compound  symmetry  case  functional  result
La2Hf2O7  Cmc2_1  -  DFT (r2SCAN)  Δa/a (%) per 1% ΔV/V 0.09; axial strain εb (%) at a volume strain of 1% 0.58; percent change in lattice parameter c per 1% change in volume 0.33
cubic perovskite KNiF3  -  T = 300 K  r2SCAN+U  ω at 50% κph accumulation (100 nm grains) 112 cm⁻¹; ω at 90% κph accumulation (100 nm grains) 258 cm⁻¹
BaAgAuSiTe4  C2  holes  HSE06 with spin–orbit coupling  Seebeck coefficient at 900 K and a carrier concentration of 1e+18 cm⁻³ 98 μV K⁻¹; Seebeck coefficient at 900 K and a carrier concentration of 1e+19 cm⁻³ 280 μV K⁻¹; Seebeck coefficient at 900 K and a carrier concentration of 1e+20 cm⁻³ 144 μV K⁻¹
LiBa2Si3  Fddd  p-type carriers  HSE06 with spin–orbit coupling  max. power factor/τ (T = 300 K) 9.0 ×10¹⁰ W/(m K² s); max. power factor/τ (T = 600 K) 16 ×10¹⁰ W/(m K² s); max. power factor/τ (T = 900 K) 16 ×10¹⁰ W/(m K² s)